Pd3Cu2Ag [P-3m1] was studied in AM05 (remark: doubtful: it includes the strain energy of another functional's geometry), where its energy of mixing from PdCu and PdAg in the Pm-3m structure equals 36.92 meV/atom.